compound & system & method & remark & result \\
\hline
Si–N bond cleavage in the silicon nitride cluster model Si(NH$_{2}$)$_{2}$(OH)-NHSiH$_{3}$ by F⁻ with NH$_{4}$⁺ in aqueous solution & 3 further explicit waters, etchant at 1 mol/L, its parts already together, associative path & ωB97M-V/SMD//B3LYP-D4 & this method missed its lab check & ΔG of the reactant complex vs. separated reactants (25 °C) 12.8 kJ/mol; G(TS1) − G(separated reactants) for Si–F formation at 25 °C 43.4 kJ/mol; Gibbs free energy of the first intermediate (adduct) relative to the separated reactants at 25 °C 28.9 kJ/mol; free energy of intermediate 2 (an adduct) with respect to the isolated reactants at 25 °C -16.2 kJ/mol; ΔG(separated reactants → adduct IM3) at 25 °C 7.4 kJ/mol; TS4 Gibbs energy ΔG referenced to the separate reactants at 25 °C (transfer of hydrogen) 39.7 kJ/mol \\
the aqueous cleavage of the In-N bond of In(OH)2(H2O)-NH2 (a cluster model of InN) by HBr & 3 further explicit waters, etchant at 1 mol/L, its parts already together, a path on which the metal first binds the new group & ωB97M-V/C-PCM//B3LYP-D4 & this method missed its lab check; includes the metal's uptake of water; the metal may hold too few waters & ΔG of the reactant complex vs. separated reactants (25 °C) -63.2 kJ/mol; G(TS1) − G(separated reactants) for In–Br formation at 25 °C -69.7 kJ/mol; ΔG of the intermediate vs. separated reactants (bond intact, new ligand other than H2O on the metal, 25 °C) -92.1 kJ/mol; Gibbs free energy of TS2 (In–N bond cleavage) relative to the separated reactants at 25 °C -51.3 kJ/mol; G(product complex) − G(separated reactants) at 25 °C -69.2 kJ/mol \\